DFT results

reaction Pt(CH3)2(cod)* + O* → Pt(cyclo[CH2CH2CHCHCH2CHCHCH])(CH3)2* + OH* on Pt(111), cod: 1,5-cyclooctadiene; harmonic transition-state theory on optB88-vdW//rev-vdW-DF2 (remark: the same calculation in rev-vdW-DF2 missed its lab check on barriers); log10 of the forward rate constant in s⁻¹ (200 °C, per site at unit coverages) 4.0; log10 of the forward rate constant in s⁻¹ (300 °C, per site at unit coverages) 5.7; log10 of the forward rate constant in s⁻¹ (400 °C, per site at unit coverages) 6.9
a-InGaO (In:Ga = 1:5), In atom (bonded to 6 O; to 5 O without the defect; 2.86 Å from the defect) at an O vacancy holding two H (charge +2; as one H on metal and a hydroxyl; the missing O was bonded to 1 In and 2 Ga; nearest metals Ga at 1.8 Å, Ga at 1.9 Å, In at 2.3 Å, Ga at 3.1 Å and Ga at 3.3 Å); r²SCAN (remark: not checked against measurements; a learned potential made the glass; without the cell's charged background, about 0.2 eV higher per unit of positive charge; with the core hole its sign may differ); initial-state In 1s binding-energy shift (relative to its element's mean in the defect-free film) -0.03 eV; initial-state In 1s binding-energy shift (relative to the same atom without the defect) -0.22 eV